First-principles data

Q: What does r2SCAN molecular dynamics give for the recoil ejection of Cu from the surface of initially bare Cu(111), then modified (added O: 9.1 per nm²) (kick along the outward normal to the Cu atom, which has 6 Cu-Cu and 2 Cu-O bonds to the surface and lies 0.75 Å below the highest atom, 0.66 nm² cell at 0 K, one trajectory after a recoil of 7.825 eV) (remark: may be off, as the trajectory didn't conserve energy well)?
A: The restoring force on the copper atom at t = 108.06 fs is 0.63 eV/Å, the restoring force on the copper atom at t = 135.06 fs is 0.42 eV/Å and the restoring force on the copper atom at t = 162.06 fs is 0.10 eV/Å.